First-principles data

Ca₃Y₃Sn₂ [Pmmm, #47] by PBE => lowest zone-centre optic mode frequency (negative when imaginary) 65.77 cm-1